{"compound": "trigonal Ba₃Se₂Po", "space_group": "P3̄m1, no. 164", "method": "PET-MAD-S 1.6+D3(BJ) (machine-learned potential)", "formation energy from the elements [eV atom⁻¹]": -2.25}